DFT results

Within r2SCAN, tetragonal PtInGa (space group P4/nmm) is found to have a bulk modulus of 119 GPa. Within r2SCAN+rVV10, monoclinic Tl2SnTe2 (space group Cm) is found to have a net magnetic moment of 0.0 μB per atom.